the TiAl3 (001) [I4/mmm]/CdSe (100) [F-43m] interface was studied in r2SCAN+rVV10, where its minimum interfacial distance equals 2.56 angstrom and its interfacial dipole shift equals 0.360 eV. Within r2SCAN+rVV10, the CrSb (0001) [P63/mmc]/Ca2PI (0001) [R-3m] interface is found to have a minimum interfacial distance of 2.83 angstrom and an interfacial dipole shift of -0.291 eV. the Ti3Al (0001) [P63/mmc]/GeTe (100) [Fm-3m] interface was studied in r2SCAN+rVV10, where its minimum interfacial distance equals 2.66 angstrom and its interfacial dipole shift equals -0.218 eV. Within r2SCAN+rVV10, the Al (100) [Fm-3m]/GaAs (100) [F-43m] interface, coincidence cell 2 is found to have a minimum interfacial distance of 2.55 angstrom and an interfacial dipole shift of -1.47 eV. Within r2SCAN+rVV10, the CoSi2 (111) [Fm-3m]/Sb2Te2Se (0001) [R-3m] interface, coincidence cell 2 is found to have a minimum interfacial distance of 2.89 angstrom and an interfacial dipole shift of 0.621 eV. Within r2SCAN+rVV10, the NbSi2 (10-11) [P6222]/Rb2PtS2 (011) [Immm] interface is found to have a minimum interfacial distance of 2.36 angstrom and an interfacial dipole shift of 2.47 eV. Within r2SCAN+rVV10, Fddd TiSi2(001) on I-42d MgSiAs2(110) is found to have a minimum interfacial distance of 2.37 angstrom and an interfacial dipole shift of -0.689 eV. the Mo2B (001) [I4/mcm]/GaP (110) [F-43m] interface, coincidence cell 2 was studied in r2SCAN+rVV10, where its minimum interfacial distance equals 2.36 angstrom and its interfacial dipole shift equals 0.120 eV. the Ni5Ge3 (100) [C2]/BP (110) [F-43m] interface, coincidence cell 4 was studied in r2SCAN+rVV10, where its minimum interfacial distance equals 2.02 angstrom and its interfacial dipole shift equals -0.513 eV. Within r2SCAN+rVV10, the Sn (101) [I41/amd]/BAs (111)B [F-43m] interface is found to have a minimum interfacial distance of 2.24 angstrom and an interfacial dipole shift of -0.927 eV. Within r2SCAN+rVV10, the Au (111) [Fm-3m]/Ga2O3 (0001) [R-3c] interface is found to have a minimum interfacial distance of 2.69 angstrom and an interfacial dipole shift of -0.231 eV. Within r2SCAN+rVV10, the Pt (111) [Fm-3m]/AlPO4 (0001) [P3121] interface, coincidence cell 3 is found to have a minimum interfacial distance of 2.08 angstrom. Within r2SCAN+rVV10, P63/mmc Mg(0001) on P-3m1 PtS2(0001) is found to have a minimum interfacial distance of 2.49 angstrom and an interfacial dipole shift of -1.51 eV. the Ti3AlC (111) [Pm-3m]/Cu3AsS4 (110) [Pmn21] interface was studied in r2SCAN+rVV10, where its minimum interfacial distance equals 2.36 angstrom and its interfacial dipole shift equals -0.377 eV. Within r2SCAN+rVV10, I4/mmm Y2BiO2(101) on P63/m Ti3Se4(10-10) is found to have a minimum interfacial distance of 1.93 angstrom and a work function difference (Y2BiO2 minus Ti3Se4) of -0.951 eV. Fm-3m Al(110) on P-31m Li2ZrF6(10-10) was studied in r2SCAN+rVV10, where its minimum interfacial distance equals 2.72 angstrom and its interfacial dipole shift equals 0.608 eV.